Y-substituted m-phase HfO2 (P21/c) with an Y cation fraction of 12.5% and a compensating O-vacancy fraction of 3.12%, film constrained in plane to the (001) net of the polar phase, biaxially strained by 0%, own lowest-energy orientation, alloy modeled by one Hf28Y4O62 SQS / HSE06 on r2SCAN+rVV10 geometries (remark: not checked against measurements) / calculated band gap (counting any defect levels) 5.3 eV
the aqueous cleavage of the Si-Si bond of Si(OSiH3)3-SiH3 (a cluster model of silicon under its native oxide) by HF2⁻, 3 further explicit waters, etchant at 1 mol/L, associative path / PBE0-D3(BJ)/SMD//B3LYP-D4 (remark: this method missed its lab check; the change with temperature is unreliable; B3LYP-D4 and ωB97M-V disagree, so the saddle may be misplaced) / log10 of the Eyring rate per bond in s⁻¹ (80 °C, 1 mol/L of etchant) -1.1
clean (110) facet of W, reaction HexSH → C6H13S* + H* (by C-H scission; HexSH = hexanethiol), 1.13 nm² supercell / rev-vdW-DF2//r2SCAN+rVV10 (remark: r2SCAN+rVV10 missed its lab check on barriers) / activation barrier (from the adsorbed state) 0.65 eV / transition-state energy (relative to the separated reactants) -1.37 eV
fivefold site on the (100) surface of ScF3, ligand transfer F* + Si(CH3)4 → CH3* + SiF(CH3)3, which hands CH3 to a top Sc atom (originally bonded to 5 F), 1.62 nm² surface cell / HSE06-D3(BJ)//r2SCAN+rVV10 (remark: not checked against measurements) / adsorption energy before reaction (negative if bound) -0.87 eV / reaction energy (from the separated reactants to the adsorbed products, before desorption) 0.11 eV / reaction energy (from the separated reactants to the separated products, in the surface's lowest form found) 1.37 eV
tantalum(III) nitride (space group P-6m2, hexagonal), freestanding [2-1-10]-oriented nanowire, 0.43 nm in diameter,, wire stoichiometry Ta2N2, 4 atoms in the 1D unit cell / RPBE on rescaled r2SCAN geometries / largest atomic magnetic moment 0.17 μB / lowest atomic magnetic moment (negative if opposed to the largest) -0.10 μB / net sum of the atomic magnetic moments (per 4-atom cell) 0.05 μB
amorphous mixed oxide of indium, gallium and zinc in the atomic proportions 2:1:1, In atom (bonded to 5 O; 3.14 Å from the defect) at an O vacancy holding one H (charge -1; as H on metal; the missing O was bonded to 1 In, 1 Ga and 1 Zn; nearest metals In at 2.2 Å, In at 2.6 Å, Ga at 3.3 Å, Zn at 3.6 Å and Ga at 3.8 Å) / DFT-r2SCAN (remark: not checked against measurements; a learned potential made the glass; it may ionize in a larger cell; metals trap two of the electrons, and in HSE06 such forms are almost never as stable as charge +1; includes a lasting rearrangement of the glass; without the cell's charged background, about 0.2 eV higher per unit of positive charge; with the core hole its sign may differ) / initial-state In 1s binding-energy shift (relative to its element's mean in the defect-free film) -0.12 eV / initial-state In 1s binding-energy shift (relative to the same atom without the defect) 0.02 eV
bare non-crystalline InGaZnO4, surface Zn atom (bonded to 4 O; 1.8 Å below the adsorbate-free surface's top heavy atom) beside intact adsorbed RuCp2, θ = 0.86 nm⁻² / r2SCAN ΔSCF on r2SCAN+rVV10 geometries (remark: its lab check passed, but had no case like this; one small patch, and a learned potential made the glass; its calibration, in a metal, may not carry over; a bond of the surface opens) / core-level Zn 2p3/2 binding energy (from the vacuum level of the adsorbate-free surface, calibrated to one measured line) 1027.46 eV
ordered Hf0.5Zr0.5O2 (space group Pc, monoclinic), (F_O + H_i) complex, polar orthorhombic phase, Hf and Zr in alternate (001) planes, charge +1, spin 1/2, on the O site with 1 Hf and 2 Zr at a mean 2.11 Å, about C1 symmetry, nucleus: Zr with 7 O at 2.07 to 2.21 Å, 3.34 Å from the atom with the most spin / DD-PBE0 on HSE06 geometries (remark: hardly checked against measurements for such a metal; this charge is never the stable one; the orbital term is left out, and may be large; the isotropic part lacks core polarization) / axial ⁹¹Zr hyperfine coupling b (A∥ = a + 2b) -2.81 MHz
gas-phase reaction C6H5NH2 + Si(OCH3)(OSiH3)3 → Si(OH)(OSiH3)3 + C6H5NHCH3, second reactant: a molecular model of a methoxy group; surface modeled: silica / r2SCAN-D4//ωB97X-D3(BJ) (remark: not checked against measurements) / activation enthalpy at 298 K (from separated reactants, singlet path) 242.8 kJ/mol
baddeleyite-type hafnium(IV) oxide, (Si_Hf + V_O) complex, charge +1, spin 1/2, on the O site with 3 Hf at a mean 2.08 Å, about C1 symmetry, nucleus: O with 4 Hf at 2.11 to 2.30 Å, 2.11 Å from the atom with the most spin / DD-PBE0 on HSE06 geometries (remark: this charge is never the stable one) / isotropic ¹⁷O hyperfine coupling a -12.0 MHz / axial ¹⁷O hyperfine coupling b (A∥ = a + 2b) -1.82 MHz / quadrupole coupling eQVzz/h of ¹⁷O -0.62 MHz / net spin on the atom (in its Voronoi cell) 0.013 electrons
uncovered (0001) face of ruthenium, intact adsorbed SF4, θ = 0.99 nm⁻² / r2SCAN on r2SCAN+rVV10 geometries (remark: at best metastable, as a reacted form is lower) / work function with the adsorbate 5.68 eV
Si36N22C28H54 model of a-SiCN:H at 39 at% H, one Kr atom, lowest-energy interstitial site of one cell, centre 2.82 Å from the nearest pristine host atom, shortest contact with the host Kr···H 2.85 Å / r2SCAN+rVV10 (remark: not checked against measurements; the glass is a bond-switching model) / solution energy (from the free gas, negative if bound) -0.29 eV / zero-point correction to the solution energy 0.01 eV
clean (111) facet of Cu, reaction [C4H9S]* + AlMe2(OiPr) → Me* + [C4H9S]AlMe(OiPr) (AlMe2(OiPr) = isopropoxodimethylaluminium) at a full inhibitor layer of butanethiol (bound by BuSH → C4H9S* + ½ H2; 6.1 per nm²), less one molecule per cell,, at a gas pressure of 10 Pa, in a 1.48 nm² simulation cell / transition-state theory on rev-vdW-DF2//r2SCAN+rVV10 (remark: not checked against measurements; an unconfirmed saddle; with estimated vibrations) / Arrhenius activation energy of the reaction from the adsorbed state (250 °C) 0.99 eV / log10 of the rate constant of the reaction from the adsorbed state in s⁻¹ (250 °C) 3.5 / log10 of the reverse rate constant in s⁻¹ (250 °C) 11.4 / log10 of the reaction probability per collision (250 °C) -9.7
an isolated pair of neutral Ba and Os atoms, lowest electronic state found, relative to the separate atoms / scalar-relativistic ωB97M-V (remark: not checked against measurements; lacks spin-orbit coupling, which matters here) / interaction energy (1.2 Å apart) 128.1 eV / interaction energy (1.3 Å apart) 79.96 eV / interaction energy (1.4 Å apart) 49.47 eV / interaction energy (1.5 Å apart) 30.00 eV / interaction energy (1.6 Å apart) 17.55 eV / interaction energy (1.8 Å apart) 4.851 eV
Si(001)-2×1 with adsorbed H on all spectator sites, band of the Ge-Si stretch of SiH3 bonded to Ge (one mode per cell) at the reacting site after the step SiH4(g) → SiH3* + H* (at the two atoms of one dimer (bare Ge and bare Ge)), cell area 2.4 nm² / DFT-PBEsol (remark: the product may have lower forms) / harmonic wavenumber 342 cm-1
zinc blende Si0.5Ge0.5, point defect Mg_i, atomically ordered alloy, minimum-energy site along the migration pathway / DFT-PBEsol (remark: not checked against measurements) / isotropic principal value of the elastic dipole (positive if it expands the crystal) (charge +2, Fermi level at the valence band top) 8.5 eV